Computed values

We ran MACE-MPA-0 (machine-learned potential) on the (1 1 0) facet of CuSn4 (space group Ccce) (d_slab = 5.6 Å) and found that its surface energy per unit area is 0.32 J/m2. We ran SevenNet-l3i5 (machine-learned potential) on the (11-20) surface of GaAlN2 (space group P3m1) (7.9 Å film) and found that its surface energy per unit area is 1.92 J/m2. We ran LDA on the (11-20) facet of CdSnSb2 (space group P3m1) (d_slab = 9.2 Å) (remark: doubtful: it includes the strain energy of another functional's geometry) and found that its surface energy per unit area is 0.42 J/m2. When the (100) surface of YRh2Ge2 (space group I4/mmm) (6.1 Å film) is calculated with PET-OMat-S (machine-learned potential), the surface energy per unit area is 1.52 J/m2. When the (0 1 0) facet of GaAl2Bi3 (space group Imm2) (d_slab = 6.7 Å) is calculated with PBEsol, the surface energy per unit area is 0.51 J/m2. In the lab, Co (Fm-3m) shows a mean surface energy of 2.282 J/m² (high temperature, near melting point). When the (0 0 1) facet of fcc cobalt (d_slab = 5.2 Å) is calculated with PW91 (remark: doubtful: it includes the strain energy of another functional's geometry), the surface energy per unit area is 2.88 J/m2. We ran PW91 on the (11-20) facet of InScZnO4 (space group R3m) (d_slab = 6.8 Å) (remark: doubtful: it includes the strain energy of another functional's geometry) and found that its surface energy per unit area is 1.12 J/m2. We ran PBE on the (0 0 1) facet of rock salt lead(II) selenide (d_slab = 15.2 Å) (remark: doubtful: it includes the strain energy of another functional's geometry) and found that its surface energy per unit area is 0.24 J/m2. When the (0 0 1) facet of WGe (space group P2_13) (d_slab = 7.5 Å) is calculated with PBEsol (remark: doubtful: it includes the strain energy of another functional's geometry), the surface energy per unit area is 1.97 J/m2. As measured, ZrO2 (monoclinic, P21/c) has a mean surface energy of 2.9 J/m² (surface enthalpy, hydrated surface, averaged over facets, calorimetry on nanoparticles). We ran LDA on the (001) surface of monoclinic ZrO2 (space group P21/c) (5.3 Å film) (remark: doubtful: it includes the strain energy of another functional's geometry) and found that its surface energy per unit area is 1.56 J/m2. When the (0001) facet of Mn3Ir (space group P6_3/mmc) (d_slab = 8.0 Å) is calculated with PBE (remark: doubtful: it includes the strain energy of another functional's geometry), the surface energy per unit area is 2.64 J/m2. We ran WC on the (11-20) surface of HfZrN2 (space group P-6m2) (9.5 Å film) (remark: doubtful: it includes the strain energy of another functional's geometry) and found that its surface energy per unit area is 2.91 J/m2.